| formula | symmetry | system | method | remark | theoretical bandgap energy [eV] | experimental value |
|---|---|---|---|---|---|---|
| Ba₂FeNbO₆ (BFN) | I4/mmm, tetragonal | - | PBEsol | - | 0.00 | - |
| CdPO₃ | R3, rhombohedral | +2.4% uniaxial strain along [0001] | PBE0@PBE | - | 3.01 | - |
| 6H-silicon carbide | - | +2.4% biaxial strain in the (11-20) plane | PBEsol | - | 1.65 | unstrained SiC (6H, P63mc): band gap 3.02 eV |
| Cd₄HgSe₅ | Cm, monoclinic | - | PBEsol | doubtful: the gap is so narrow that the bands may be crossed or inverted | 0.14 | - |